Computed values

HSE06 hybrid DFT predicts that Mg2Ti2Ir2InAl (space group P-4m2) (+0.5% biaxial strain in the (001) plane) has a calculated direct band gap of 1.569 eV, a median energy of optical transitions of 3.498 eV, an E_strain of 0.280 meV atom⁻¹ and an avg. in-plane stress (+ = tension) of 0.722 GPa. DFT (PBEsol) gives cubic SrTiO3 (space group Pm-3m) a calculated direct band gap of 2.168 eV. In experiments on SrTiO3 (Pm-3m), the smallest direct gap is 3.75 eV (cubic perovskite). GW (G0W0 from HSE06) gives Ag2 Hf1 O6 S1 (space group Fm-3m) a calculated direct band gap of 4.286 eV. TASK gives Hf4ZrSnN8 (space group Amm2) (-1.2% uniaxial strain along [010]) a calculated direct band gap of 1.171 eV. B3LYP gives Be4 Na1 P3 (space group R-3m) a calculated direct band gap of 3.370 eV. HSE06 hybrid DFT predicts that Se4 Sn1 Zn2 (space group I-42m) has a calculated direct band gap of 1.846 eV. HSE06@PBE gives a sheet of SnS (on the lattice of SnSe) a calculated direct band gap of 1.972 eV. HSE06+D3 predicts that C6H10N4O (space group P-1) has a calculated direct band gap of 5.172 eV. r2SCAN meta-GGA gives Cu2 F4 O2 Ru1 (space group C2/m) (on the lattice of RuAg2O2F4) a calculated direct band gap of 0.802 eV. HSE06 hybrid DFT gives ZrSiO4 (space group I41/amd) (-1% biaxial strain in the (110) plane) a calculated direct band gap of 6.804 eV, an E_strain of 2.487 meV atom⁻¹ and an avg. in-plane stress (+ = tension) of -3.466 GPa. SCAN gives Al1 Cs1 S2 (space group C2/c) a calculated direct band gap of 4.117 eV. PBE0 predicts that Al2 As1 Ga3 P4 (space group R3m) (+1.5% biaxial strain in the (0001) plane) has a calculated direct band gap of 2.889 eV.